Simulation summary

Q: What does LAK on r2SCAN geometries give for an O atom (bonded to 3 In and 1 Ga at 1.91 to 2.27 Å) in a-InGaZnO4 cooled at a rate of 270 × 10¹² K/s (defect-free quenched configuration #6) (remark: such values missed their lab check; a learned potential made the glass; the sign means little, as η is near 1)?
A: The C_Q (e²qQ/h) of ¹⁷O is -2.65 MHz.